Calculated properties

optB88-vdW run on W2Nb2S5Se3 (P3m1, no. 156), substitutional Bi impurity at the S site (BiS) (site 1 of 5), 1 in 15 finished: electronic DOS in a window of about ±0.4 eV centered on the Fermi energy = 0.332 states/eV per atom
r²SCAN run on VMoS2Se2 (P-6m2, no. 187) finished: electronic DOS in a window of about ±0.4 eV centered on the Fermi energy = 0.089 states/eV per atom, spin polarization ratio near the Fermi energy = -18.47 %, largest single-site spin moment (m_max) = 1.082 Bohr magnetons
PBEsol run on WMoC2 (Pmm2), B substituting for C (next to 4 Mo and 2 W), 25% B finished: electronic DOS in a window of about ±0.4 eV centered on the Fermi energy = 0.353 states/eV per atom
PW91 run on AgIrSi2 (Pmn21, no. 31), substitutional Co impurity at the Ir site (CoIr), 12.5% Co finished: electronic DOS in a window of about ±0.4 eV centered on the Fermi energy = 0.358 states/eV per atom
LDA run on TaHfC2 (P4/mmm, no. 123), substitutional O impurity at the C site (OC) (next to 2 Hf and 4 Ta), 1 in 16 finished: electronic DOS in a window of about ±0.4 eV centered on the Fermi energy = 0.257 states/eV per atom
PBE+D3(BJ) run on TiSeTe (P-3m1, no. 164), neutral Se-on-Te antisite defect (SeTe), under +1% of biaxial strain in the (0001) plane (on the ordered crystal's own axes), 24-atom cell finished: electronic DOS in a window of about ±0.4 eV centered on the Fermi energy = 0.620 states/eV per atom
PBE run on Zr6ScMgSi8 (C2, no. 5) finished: electronic DOS in a window of about ±0.4 eV centered on the Fermi energy = 0.423 states/eV per atom, ScZr3Si4–MgZr3Si4 mixing energy (Imm2 endmembers as reference) = 7.489 meV per atom
SCAN run on cubic PdSe2, substitutional Br impurity at the Se site (BrSe), 1 in 16 finished: electronic DOS in a window of about ±0.4 eV centered on the Fermi energy = 0.531 states/eV per atom
LDA run on PbSn2Si5 (Cm, no. 8), substitutional P impurity at the Pb site (PPb), 1 in 4 finished: electronic DOS in a window of about ±0.4 eV centered on the Fermi energy = 0.161 states/eV per atom
r²SCAN run on Pd2SiGe (Pmc21, no. 26) finished: electronic DOS in a window of about ±0.4 eV centered on the Fermi energy = 0.249 states/eV per atom
PBEsol run on NiPdSi2 (Pmn21, no. 31) finished: electronic DOS in a window of about ±0.4 eV centered on the Fermi energy = 0.304 states/eV per atom
AM05 run on B2 FeCo (Pm-3m, no. 221), substitutional Pd impurity at the Co site (PdCo), 25% Pd (remark: doubtful) finished: electronic DOS in a window of about ±0.4 eV centered on the Fermi energy = 0.921 states/eV per atom, spin polarization ratio near the Fermi energy = -67.15 %